- sapphire (alumina), (Cuᵢ–N_O) defect complex, charge -1, spin 1/2, about C1 symmetry, nucleus: O with 3 Al at 1.82 to 1.88 Å and 1 Cu at 2.01 Å, 2.53 Å from the atom with the most spin: r2SCAN on HSE06 geometries (remark: this charge is never the stable one; in a test radical the isotropic part was over 25% off the all-electron value) ¹⁷O isotropic hyperfine coupling constant -169 MHz, electron–nuclear dipolar coupling constant T for ¹⁷O (A∥ = A_iso + 2T) -18.4 MHz
- SiH₂I₂ adsorbate on Ni/Si-terminated NiSi(111) with a preadsorbed iPr-amd density of 1.3 nm⁻², 1.54 nm² cell, iPr-amd: N,N'-diisopropylacetamidinate: r2SCAN+rVV10//rev-vdW-DF2 (remark: the same calculation in rev-vdW-DF2 missed its lab check on clean surfaces; an adsorbed state may be short-lived) adsorption energy ΔE_ads (exothermic negative) -0.65 eV
- Cu [Fm-3m], Mn-P pair (Mn on Cu's site and P on Cu's site), 108-site supercell, 3.59 Å apart, on lattice sites 3.57 Å apart, sharing 4 host neighbours: DFT (r2SCAN) shortest P-Cu interatomic distance 2.52 Å, distance of the phosphorus atom from its nominal lattice position 0.00 Å
- hydroxylated hexagonal La₂O₃(0001) surface at a coverage of 10.0 OH nm⁻², Br atom (bonded to 2 La of the surface; accepting 2 H bonds from O) of reacted HBr (split into Br (on La) and H (on O)), coverage 0.83 × 10¹⁴ cm⁻²: HSE06 ΔSCF on r2SCAN+rVV10 geometries (remark: its lab check passed, but had no case like this; one of several forms of this termination; the surface is metastable, as it has a lower form; other products may be lower; a little less sure, as it converged slowly) Br 3d5/2 binding energy (referenced to the vacuum level of the adsorbate-free surface, calibrated to one measured line) 72.13 eV
- GaN(10-10) with each surface Ga terminated by one F and each surface N by one H, etch step *GaF + *N + HF(g) + HF(g) → *GaF-F + *N-H + HF(g) (HF splitting its H-F bond over GaF and N, with a second HF as the proton's relay), 0.99 nm² slab model: HSE06-D3(BJ)//r2SCAN+rVV10 (remark: not checked against measurements; a higher saddle may lie on the way; a lower path may exist; the molecule first splits at other atoms; the saddle covers only a later part of the step) energy barrier from the adsorbed reactants to the transition state 2.16 eV, transition state energy ETS referenced to the free reactants 1.20 eV
- reaction Rh(EtCp)(cod)* → Rh(EtCp)* + cod* on Rh(211) precovered with 11.2 H per nm², 1.78 nm² cell, cod: 1,5-cyclooctadiene: RPBE//rev-vdW-DF2 (remark: the barrier may be too high, as the path starts above the reactants' lowest state; a lower path, on which other bonds change too, may exist; the clean surface was searched harder than the layer; DFT didn't follow the whole path; the clean surface's value is doubtful; it binds differently on the clean surface) difference in gas-referenced transition-state energy between the covered and clean surfaces (covered − clean) 2.30 eV
- zinc-blende AlP [F-43m], interstitial H, charge -1, no free-carrier scattering, 1e20 defects/cm³, 300 K, relaxation-time approximation: PBEsol (partly with r2SCAN force constants) + T-matrix and Boltzmann transport (remark: the same calculation in r2SCAN missed its lab check on dopants that give free carriers; the defect's scattering is probably a little low; rough, as an atom is too loosely held to be harmonic) frequency up to which the spectral thermal conductivity integrates to 50% of κ_lat 3.4 THz, phonon MFP at 50% thermal conductivity accumulation 83 nm
- Ru(10-10) with 1.1 F/nm² on the terrace, etch step *RuO2F + *F → RuO2F2(g) (the Ru is an adatom, and takes F from the terrace), A = 0.92 nm² per surface cell: RPBE//r2SCAN+rVV10 (remark: not checked against measurements; a higher saddle may lie on the way; its electronic state is in doubt; r2SCAN+rVV10's magnetism here may be an artefact; the initial surface has a lower form) activation energy barrier 1.51 eV, overall activation energy with desorption included, taken as the largest climb from any state to a later one 5.09 eV
- cobalt disilicide [Fm-3m], (Va_Co–Tiᵢ) defect complex, in a hole beside the vacant site: PBEsol + defect scattering theory (remark: not checked against measurements; probably only metastable against splitting into two defects) Δρ0/c in the dilute limit 16.0 μΩ cm per at.%
- zinc-blende aluminum arsenide, Cr_Al defect, total spin moment of 2 μB in the +1 charge state and 3 μB in the 0 charge state: HSE06 + one-dimensional multiphonon theory (remark: may be a broken-symmetry spin state; from an extrapolated curve; such values missed their lab check badly, and real capture can be far faster) direct nonradiative multiphonon hole capture cross section at room temperature, initial charge state 0 8e-15 cm², direct nonradiative multiphonon hole capture cross section at T = 150 K, initial charge state 0 6.1e-15 cm², direct nonradiative multiphonon hole capture cross section at T = 450 K, initial charge state 0 8.4e-15 cm², hole trapping coefficient at room temperature via direct multiphonon emission, trap charge state 0 prior to capture 9.6e-08 cm³/s, local Arrhenius activation energy of the cross-section for capturing a hole at charge 0, near 300 K 0.01 eV
- In-Ga-Zn oxide (amorphous, 1:3:6 metal atomic ratio), 21 Ga atoms, defect-free, melt-quenched sample 6: DFT (r2SCAN) (remark: not checked against measurements; a learned potential made the glass) SD over atoms of the Ga 1s chemical shift (initial state) 0.31 eV, minimum initial-state Ga 1s binding energy shift relative to the mean -0.60 eV, maximum initial-state Ga 1s binding-energy shift relative to the mean over these atoms 0.51 eV
- two α-In₂Se₃-type Al₂Te₃ layers, the upper one fourfold side down and the lower one fourfold side up, sliding from AcBbA BcCaB to AcBbA CaAbC stacking, bottom-up stacking notation, uppercase anions: DFT (LDA) (remark: the same calculation in r2SCAN+rVV10 missed its lab check) width of a shear domain wall in the Frenkel–Kontorova model 4.01 nm
- oxidation of the Si–Si bond in the silicon cluster model Si(SiH₃)(OH)₂-SiH₃ by HO₂⁻ in aqueous solution, cluster-continuum, 1 added explicit waters, etchant at 1 M, stepwise oxidative path: B3LYP-D4/C-PCM (remark: this method missed its lab check; rough, as its top isn't a saddle; with so few waters the barrier may be far off) Gibbs free energy increase at 25 °C between the two points that define the ωB97M-V barrier 33.1 kJ/mol
- gas-phase protolysis Rh(C2H4)2(acac) + HI → Rh(C2H4)2I + Hacac, Hacac: acetylacetone (enol), acac: acetylacetonate: PBE0-D3(BJ)//ωB97X-D3(BJ) (remark: the same calculation in ωB97M-V missed its lab check on transition metals' reaction enthalpies) reaction enthalpy ΔHr (298 K) 18.4 kJ/mol
- interstitial C atom close to the interface between SiO₂ and 4H-SiC(11-20), 0.7 Å past interface 2 into the amorphous SiO₂, for q = +2 bound to 1 C + 1 O, for q = -2 bound to 1 O + 2 Si: HISS (remark: one site in one model; includes a wider rearrangement of the stack; the defect moves or rebonds away from this site; its depth differs with its charge; the same calculation in HSE06 missed its lab check) U_eff = E(q+1) + E(q−1) − 2E(q) at q = -1 2.04 eV
- orthorhombic antipolar Hf₀.₅Zr₀.₅O₂ (space group No. 61, Pbca) containing yttrium on 12.5% of its cation sites and charge-balancing oxygen vacancies on 3.12% of its O sites, in-plane lattice fixed to the polar phase's (111) plane at -2% biaxial strain, most stable orientation of this phase, one Hf₁₄Zr₁₄Y₄O₆₂ special quasirandom structure: HSE06 on r2SCAN+rVV10 geometries (remark: not checked against measurements) ΔE relative to the polar Pca2_1 film 7.8 meV per formula unit